Calculated properties

When potassium metagallate (I-42d) is calculated with hybrid DFT (HSE06), the calculated smallest direct gap is 4.82 eV.
When TiGeBr6 (P31m) is calculated with HSE06+D3, the calculated smallest direct gap is 1.93 eV, the mass density is 4.02 g/cc and the ΔE vs. competing phases is 88 meV/atom.